Simulation summary

At the PBEsol level, dicobalt nitride (space group P-31m, trigonal) shows an a-axis length of 4.627 Å, a c lattice constant of 4.234 Å, a crystal density of 8.367 g/cc, a mean nearest-neighbour distance of 1.870 Å and a minimum interatomic distance of 1.869 Å. In experiments on Co2N (Pnnm), the density is 7.66 g/cm³ (X-ray density).

According to r2SCAN, Co substituting for Ni in NiP2 (space group Pnnm) (1 in 8) has an a-axis length of 4.397 Å, a unit-cell parameter b of 5.448 Å, a c lattice constant of 3.413 Å, a ⟨dNN⟩ (dopant site, 6-fold coordination) of 2.222 Å and a change in cell volume per atom of -0.653 %.

At the r2SCAN level, LaNiP2V (space group I-4m2, tetragonal) shows an a-axis length of 3.851 Å, a c lattice constant of 11.73 Å, a crystal density of 5.928 g/cc, a mean nearest-neighbour distance of 2.487 Å and a minimum interatomic distance of 2.313 Å.

At the r2SCAN level, Mo3V2 (space group R-3m, rhombohedral) shows an a-axis length of 4.346 Å, a c lattice constant of 13.46 Å, a crystal density of 8.820 g/cc, a mean nearest-neighbour distance of 2.656 Å and a minimum interatomic distance of 2.654 Å.

According to HSE06, Zn substituting for Cd (site 3 of 3) in MgCd5S6 (space group R3) (1 in 20) has an a-axis length of 7.151 Å, a c lattice constant of 20.12 Å, a ⟨dNN⟩ (dopant site, 4-fold coordination) of 2.387 Å and a change in cell volume per atom of -0.986 %.

At the r2SCAN level, substitutional Mo on the Nb site (Mo_Nb) in NbRu3Si2 (space group P4/mmm, tetragonal) (sublattice concentration 1/4) shows an a-axis length of 2.898 Å, a c lattice constant of 9.536 Å, a ⟨dNN⟩ (dopant site, 14-fold coordination) of 2.885 Å and a change in cell volume per atom of -0.702 %.

At the r2SCAN level, GeMn4S8 (space group R-3m, rhombohedral) shows an a-axis length of 6.942 Å and a c lattice constant of 17.89 Å.

At the r2SCAN level, KO6Ru2Sc (space group Imm2, orthorhombic) shows an a-axis length of 5.576 Å, a unit-cell parameter b of 7.579 Å and a c lattice constant of 5.373 Å.

At the r2SCAN level, IrNbO9W (space group P3, trigonal) shows an a-axis length of 5.377 Å and a c lattice constant of 6.633 Å.

According to r2SCAN, substitutional W on the Ti site (W_Ti) in CGaTi2 MAX phase (space group P63/mmc, hexagonal) (sublattice concentration 1/16) has an a-axis length of 3.067 Å, a c lattice constant of 13.29 Å, a ⟨dNN⟩ (dopant site, 3-fold coordination) of 2.088 Å and a change in cell volume per atom of -0.560 %.

At the PBEsol level, substitutional Al on the Co site (Al_Co) in AgAu2CoIn (space group P3m1, trigonal) (sublattice concentration 1/6) shows an a-axis length of 4.356 Å, a c lattice constant of 5.518 Å, a ⟨dNN⟩ (dopant site, 11-fold coordination) of 2.801 Å and a change in cell volume per atom of 1.062 %.

According to HSE06, substitutional P on the O site (P_O) (5-fold site) in Ba2LaNbO6 (space group C2/m, monoclinic) (sublattice concentration 1/24) has an a-axis length of 10.54 Å, a unit-cell parameter b of 6.051 Å, a c lattice constant of 6.177 Å, an average distance from the dopant site to its nearest neighbor of 2.541 Å and a change in cell volume per atom of 3.415 %.

At the r2SCAN level, As3In8PSb4 (space group Pmm2, orthorhombic) shows an a-axis length of 4.469 Å, a unit-cell parameter b of 4.470 Å and a c lattice constant of 25.13 Å.

At the PBEsol level, Ti2TaMoAl8 (space group Pmm2) shows an a-axis length of 3.895 Å, a unit-cell parameter b of 3.926 Å and a c lattice constant of 12.11 Å.

At the r²SCAN+rVV10 level, substitutional Rh on the S site (Rh_S) in hexagonal gallium(II) sulfide (sublattice concentration 1/16) shows an a-axis length of 3.603 Å, a c lattice constant of 14.62 Å, a ⟨dNN⟩ (dopant site, 3-fold coordination) of 2.380 Å and a change in cell volume per atom of -4.553 %.

According to r2SCAN, B2W3 (space group P4/mbm, tetragonal) has an a-axis length of 6.031 Å and a c lattice constant of 3.155 Å.

According to r2SCAN, Fe substituting for Mn in MnRh2Sb (space group I4/mmm) (1 in 8) has an a-axis length of 4.141 Å, a c lattice constant of 7.118 Å, a ⟨dNN⟩ (dopant site, 12-fold coordination) of 2.775 Å and a change in cell volume per atom of -0.265 %.

At the r2SCAN level, LaLu3O9Y2 (space group Cm, monoclinic) shows an a-axis length of 14.06 Å, a unit-cell parameter b of 3.472 Å and a c lattice constant of 8.626 Å.

At the r2SCAN level, substitutional Bi on the Sb site (Bi_Sb) in As5Ga3In3Sb (space group Pmm2, orthorhombic) (sublattice concentration 1/4) shows an a-axis length of 4.213 Å, a unit-cell parameter b of 12.66 Å, a c lattice constant of 6.008 Å, a ⟨dNN⟩ (dopant site, 4-fold coordination) of 2.757 Å and a change in cell volume per atom of 0.647 %.

At the r2SCAN level, substitutional Sb on the Sn site (Sb_Sn) (site 1 of 2) in Ge9SiSn2 (space group P3m1, trigonal) (sublattice concentration 1/8) shows an a-axis length of 4.128 Å, a c lattice constant of 20.10 Å, a ⟨dNN⟩ (dopant site, 4-fold coordination) of 2.653 Å and a change in cell volume per atom of 0.541 %.

At the r2SCAN level, substitutional Au on the Pt site (Au_Pt) in HfMgPt2Sr (space group I-4m2, tetragonal) (sublattice concentration 1/10) shows an a-axis length of 4.381 Å, a c lattice constant of 11.81 Å, a ⟨dNN⟩ (dopant site, 5-fold coordination) of 2.778 Å and a change in cell volume per atom of 0.845 %.

According to r2SCAN, FeMg2Se4Te4Zn5 (space group P3m1, trigonal) (two widely spaced dopants) has an a-axis length of 8.411 Å, a c lattice constant of 13.98 Å and a minimum distance between the two iron atoms of 6.317 Å.

At the r2SCAN level, S substituting for O in La3O4At (space group P4/mmm) (1 in 16) shows an a-axis length of 4.211 Å, a c lattice constant of 9.997 Å, a ⟨dNN⟩ (dopant site, 4-fold coordination) of 2.693 Å and a change in cell volume per atom of 3.283 %.

At the r²SCAN+D3(BJ) level, AsSe3Sn (space group R3m, rhombohedral) shows an a-axis length of 3.856 Å, a c lattice constant of 28.34 Å, a crystal density of 5.878 g/cc, a mean nearest-neighbour distance of 2.704 Å and a mean interlayer distance of 9.447 Å.

According to HSE06, Br3CsK2 (space group P-3m1, trigonal) has an a-axis length of 4.860 Å and a c lattice constant of 12.01 Å.

At the r2SCAN level, Pb substituting for In (site 2 of 2) in Ni6In2SnSb (space group P2) (1 in 6) shows an a-axis length of 4.160 Å, a unit-cell parameter b of 7.200 Å, a c lattice constant of 5.160 Å, a ⟨dNN⟩ (dopant site, 8-fold coordination) of 2.721 Å and a change in cell volume per atom of 0.544 %.

According to r2SCAN, substitutional Si on the C site (Si_C) (site 2 of 2) in C3GaHf4 (space group P63/mmc, hexagonal) (sublattice concentration 1/18) has an a-axis length of 3.320 Å, a c lattice constant of 24.56 Å, a ⟨dNN⟩ (dopant site, 6-fold coordination) of 2.492 Å and a change in cell volume per atom of 1.846 %.

At the r2SCAN level, substitutional Se on the Cl site (Se_Cl) in Cl2H4MnO2 (space group C2/m, monoclinic) (sublattice concentration 1/8) (remark: not the ground state) shows an a-axis length of 7.365 Å, a unit-cell parameter b of 8.684 Å, a c lattice constant of 3.676 Å, a ⟨dNN⟩ (dopant site, 2-fold coordination) of 2.244 Å and a change in cell volume per atom of 0.008 %.

According to HSE06, substitutional Ni on the Cu site (Ni_Cu) (site 2 of 2) in kesterite copper zinc germanium sulfide (space group I-4, tetragonal) (x_Ni = 12.5%) has an a-axis length of 5.376 Å, a c lattice constant of 10.48 Å, a ⟨dNN⟩ (dopant site, 4-fold coordination) of 2.315 Å and a change in cell volume per atom of -0.014 %.

At the PBEsol level, FeTi4Zn (space group P4/mmm, tetragonal) shows an a-axis length of 2.935 Å, a c lattice constant of 10.22 Å, a crystal density of 5.896 g/cc, a mean nearest-neighbour distance of 2.640 Å and a minimum interatomic distance of 2.535 Å.

According to r2SCAN, substitutional Ru on the Fe site (Ru_Fe) in FeZn4Zr (space group F-43m, cubic) (sublattice concentration 1/4) has an a-axis length of 6.992 Å, a ⟨dNN⟩ (dopant site, 16-fold coordination) of 2.937 Å and a change in cell volume per atom of 0.468 %.

According to r2SCAN, AsAtSr2 (space group R-3m, rhombohedral) has an a-axis length of 4.645 Å, a c lattice constant of 24.08 Å, a crystal density of 5.094 g/cc, a mean nearest-neighbour distance of 3.233 Å and an average nearest-neighbor distance around As (CN = 6) of 3.097 Å.